Computed values

solid C6H20N4Si (SMILES CN(C)N[Si](C)(C)NN(C)C), molecular solid, P-1, 2 f.u. per primitive cell
functional: rev-vdW-DF2
remark: this method missed its lab check on differences between like compounds; this functional's sublimation energies depend on the pseudopotentials
static sublimation energy without vibrational contributions: 93.7 kJ/mol
heat of sublimation at 298 K: 87.0 kJ/mol
E<sub>coh</sub> (relative to isolated molecules at the in-crystal geometry): 100.4 kJ/mol
single-molecule energy change on optimisation in vacuo from the solid-state geometry: -6.7 kJ/mol

bare Ge(100), with buckled dimers (p(2×2)), surface Ge atom (bonded to 3 Ge, and to I of the adsorbate; 0.5 Å below the adsorbate-free surface's top heavy atom; one of 2 alike) beside reacted SiH2I2 (split into H2ISi (on Ge) and I (on Ge)), coverage 0.78 per nm²
functional: HSE06 ΔSCF on r²SCAN+rVV10 geometries
remark: its lab check passed, but had no case like this; a 3p hole stands in for the 3d one; other products may be lower
E<sub>B</sub>(Ge 3d5/2) (adsorbate-free surface E<sub>vac</sub> = 0, calibrated to one experimental line): 34.24 eV
Ge 3d5/2 relative binding energy (substrate line set to zero): 0.42 eV

CH3N(CH2)CH2 adsorbed on Cu(111)
functional: RPBE//rev-vdW-DF2
remark: the same calculation in rev-vdW-DF2 missed its lab check
formation energy E<sub>f</sub> with respect to gaseous CH<sub>4</sub>, NH<sub>3</sub> and H<sub>2</sub>: 5.04 eV

amorphous Si3N4 with 4.3 NH2 and 4.3 NH per nm², tetrakis(dimethylamido)hafnium adsorbed on a full inhibitor layer of acetylacetone (enol) (bound by Hacac + NH2* → C5H7O2* + NH3; 3.4 per nm²), 1.16 nm² cell
functional: transition-state theory on r²SCAN+rVV10
remark: not checked against measurements; one patch of a glass that a learned potential made; the slab has a lower form; with estimated vibrations
decadic logarithm of the molecular desorption rate constant in s⁻¹ at 150 °C: 11.9

vitreous ZrO<sub>2</sub>, reaction Zr-O + H2 → Zr-H + H-O of one molecule with one Zr-O bond, one representative bond, d(Zr–O) = 2.02 Å, forming ∠Zr–O–Zr = 107° and 145°, attacked Zr bound to 7 O, leaving O to 3 Zr
functional: PBE0-D3(BJ) on r²SCAN+rVV10 geometries
remark: a learned potential made the glass; the attacked bond doesn't fully break
computed gamma-point energy gap of the simulation cell at the TS geometry: 4.89 eV
computed cell bandgap at the Γ point after the reaction: 5.41 eV

SiC (carborundum) [P6<sub>3</sub>mc], C-site vacancy at the core of an a-type threading edge dislocation, 4H form, slip vector 1/3⟨11-20⟩ on (1-100), line sense along [0001], best core structure found by energy, defect repeat distance along the line 10.1 Å
functional: dielectric-dependent r²SCAN hybrid on r²SCAN geometries
remark: the same calculation in r2SCAN missed its lab check in Si; may not be converged with the cell's size; a better reconstructed core would probably bind less
binding energy to the dislocation (positive = attractive) for a mid-gap Fermi level, charge state 0 at the core and +2 in the bulk: 5.31 eV

(0001)-oriented wurtzite Al<sub>0.67</sub>Sc<sub>0.33</sub>N between shorted (111)-oriented platinum electrodes, 8 cation planes thick, ordered alloy with zigzag chains of the rarer cation, fcc Pt strained to fit the film, abrupt single-domain model, with 2/3 N added for each outermost cation at its top interface, at the top electrode
functional: PBEsol with a finer k-mesh on r²SCAN+rVV10 geometries
remark: the same calculation in r2SCAN+rVV10 missed its lab check; an electrode reconstructed; includes any change in the interface's bonding
electron barrier change ΔΦ<sub>n</sub> upon polarization switching (away from the electrode minus toward it): 0.10 eV

polar orthorhombic (Pca21) ZrO2 with Y on 6.25% of the cation sites and compensating vacancies on 1.56% of the O sites, with the dopants filling adjacent cation planes in turn, normal to the polar phase's c axis, stress-free, Zr30Y2O63 cell, single domain, axis 1 the long one and 3 along the polarization as counted from fluorite
functional: DFT-LDA
remark: not checked against measurements
d33: -1.2 pm/V
d31: 4.4 pm/V
d32: -5.3 pm/V
d15: 1.5 pm/V
d24: 14.3 pm/V
clamped-film piezoelectric coefficient d33,f along c: -1.75 pm/V

Ru (elemental ruthenium) [P6<sub>3</sub>/mmc], Cu replacing Ru at the peak of the γ-surface path for a 1/3[1-100] displacement on (0001)
functional: r2SCAN meta-GGA
Bader charge of Cu at the site nearest the fault plane: 0.06 e
shortest interatomic distance from Cu at the site adjacent to the fault plane (closest site): 2.627 Å
Bader charge of Cu far from the fault: 0.07 e
nearest-neighbor distance of Cu far from the fault: 2.653 Å
relaxation volume at a bulk-like site far from the fault plane: -1.3 Å³

surface reaction IrF<sub>2</sub>(ads) + H(ads) → IrF(ads) + HF(ads) on Si-terminated IrSi(011) (lattice parameters b < a < c)
functional: harmonic transition-state theory on optB88-vdW//rev-vdW-DF2
remark: the same calculation in rev-vdW-DF2 missed its lab check on barriers; an earlier saddle may be higher
log₁₀(k<sub>1</sub>/s⁻¹), forward step, per site with θ = 1 for each adsorbed reactant, T = 200 °C: 12.1
log₁₀(k<sub>1</sub>/s⁻¹), forward step, per site with θ = 1 for each adsorbed reactant, T = 300 °C: 12.2
log₁₀(k<sub>1</sub>/s⁻¹), forward step, per site with θ = 1 for each adsorbed reactant, T = 400 °C: 12.2
log10 of the reverse rate constant in s⁻¹ at 300 °C, per site at unit coverages: 7.2

the gas-phase reaction Mn(iPr-fmd)2 → Mn(iPr-fmd) + iPr-fmd, iPr-fmd: N,N'-diisopropylformamidinato
functional: ωB97M(2)//PBE0-D3(BJ)
remark: not checked against measurements
bond dissociation energy at 298 K (as an enthalpy): 393.9 kJ/mol

bcc Mo Σ3 (112)[1-10] coherent twin boundary with Ni at the boundary, dopant on Mo site, 1.37 dopant atoms/nm²
functional: LAK + Landauer transport
remark: the same calculation in r2SCAN missed its lab check on pure metals' clean boundaries; may not be converged
increase in resistance-area product over the clean boundary: 0.061 fΩ m²
RA product: 0.738 fΩ m²
mean electron reflectivity: 46.0 %
Landauer conductance divided by cross-sectional area: 0.6231 ×10¹⁵ S/m²

bixbyite In2O3 [Ia-3], C on O's site next to interstitial H, charge +1, C1 symmetry
functional: PBEsol at r²SCAN's lattice
length of the defect's H-C bond: 1.123 Å

the gas-phase dissociation GeH(NMe2)⁺ → GeH + NMe2⁺
functional: ωB97M-V//ωB97X-D3(BJ)
remark: not checked against measurements; a ground state's spin is unsure; the ion is taken intact, though it has a lower isomer
dissociation energy (T = 0 K): 3.76 eV

acetone adsorbed on bare Rh(111), coverage 1.01 per nm², intact
functional: r²SCAN+rVV10
length of the shortest adsorbate-to-surface O-Rh bond: 2.14 Å
length of the shortest adsorbate-to-surface C-Rh bond: 2.09 Å
largest change in C-O bond length on adsorption: 0.180 Å
largest change in C-H bond length on adsorption: 0.013 Å

α-cristobalite SiO<sub>2</sub>(101) surface with 2.4 trimethylsiloxy groups/nm² and 2.4 OH/nm², etch step (*O)Si(CH3)3 + HF(g) → *OH + SiF(CH3)3(g) (HF breaking the last Si-O back bond), 1.63 nm² surface cell
functional: ωB97M-V//r²SCAN+rVV10
remark: r2SCAN+rVV10 missed its lab check on barriers
intrinsic activation energy (relative to the adsorbed reactant): 1.30 eV
transition-state energy vs. reactants at infinite separation: 0.77 eV
reverse barrier from the adsorbed products: 1.61 eV

the gas-phase dissociative ionization e⁻ + TMDSO → (CH3)2SiHOSiH(CH2)CH3⁺ (rearranged) + H + 2 e⁻, parent molecule: 1,1,3,3-tetramethyldisiloxane
functional: B2GP-PLYP-D3(BJ)//ωB97X-D3(BJ)
remark: not checked against measurements
thermochemical threshold E<sub>th</sub>(0 K): 9.72 eV

two-atom system of uncharged Mn and Ag in free space, lowest electronic state found, relative to the separated-atom limit
functional: scalar-relativistic Hartree-Fock
remark: not checked against measurements
interaction energy at a separation of 0.6 Å: 1030.9 eV
interaction energy at a separation of 0.7 Å: 570.7 eV
interaction energy at a separation of 0.8 Å: 335.3 eV
interaction energy at a separation of 0.9 Å: 207.6 eV
interaction energy at a separation of 1 Å: 133.8 eV
interaction energy at a separation of 1.1 Å: 89.53 eV

In-Ga-Zn oxide (amorphous, 1:1:4 metal atomic ratio), O atom (bonded to 1 In, 1 Ga and 2 Zn; 2.93 Å from the defect) at an O vacancy holding one H (charge +1; as H on metal; the missing O was bonded to 1 In and 2 Zn; nearest metals Zn at 1.8 Å, In at 2.0 Å, Zn at 3.0 Å, Zn at 3.1 Å and Ga at 3.1 Å)
functional: HSE06 on r²SCAN geometries
remark: such values missed their lab check; a learned potential made the glass; the sign means little, as η is near 1
oxygen-17 quadrupolar coupling C_Q: -3.54 MHz

gaseous AlH(NMe3), name: hydrido(trimethylamine)aluminium
functional: CCSD(T)//ωB97X-D3(BJ)
remark: not checked against measurements; more diffuse functions might bind the anion more; the ion is at best metastable
VDE of the anion (dissociated into weakly bound fragments): 0.27 eV

beta-Ga2O3 [C2/m], Li migration by the interstitial mechanism, path: the lowest for long-range travel along one line, charge +1
functional: r2SCAN meta-GGA
remark: not checked against measurements
lowest principal value of the migration dipole tensor, P<sub>saddle</sub> − ⟨P<sub>ground</sub>⟩ with the ground state averaged over its orientations (positive when it dilates the lattice): -1.4 eV
intermediate principal component of the activation elastic dipole, saddle point minus orientation-averaged ground state (positive if it expands the crystal): -0.6 eV
max. principal value of the migration dipole tensor, transition state minus orientational average of the ground state (> 0 for expansion): 4.3 eV

gas-phase dissociative ionization e⁻ + BMeI → BMe + I⁺ + 2 e⁻
functional: B2GP-PLYP-D3(BJ)//ωB97X-D3(BJ)
remark: not checked against measurements
thermochemical threshold E<sub>th</sub>(0 K): 12.80 eV

two-atom system of uncharged Be and Cs in free space, lowest electronic state found, relative to the separated-atom limit
functional: scalar-relativistic Hartree-Fock
remark: not checked against measurements
interaction energy at a separation of 0.125 Å: 10009.8 eV
interaction energy at a separation of 0.15 Å: 7316.8 eV
interaction energy at a separation of 0.2 Å: 4302.5 eV
interaction energy at a separation of 0.25 Å: 2702.7 eV
interaction energy at a separation of 0.3 Å: 1791.3 eV
interaction energy at a separation of 0.35 Å: 1251.0 eV

polar orthorhombic hafnium dioxide [Pca2<sub>1</sub>], interstitial Ru (Ru<sub>i</sub>)
functional: DD-RSH-CAM
remark: a lower state may be missing; less sure for a partly filled d or f shell; this method missed its lab check
(3+/4+) CTL above the VBM: 1.44 eV
(3+/4+) CTL below the CBM: 5.67 eV
(2+/3+) CTL above the VBM: 2.40 eV
(2+/3+) CTL below the CBM: 4.70 eV
(2-/0) CTL above the VBM: 5.60 eV
(2-/0) CTL below the CBM: 1.50 eV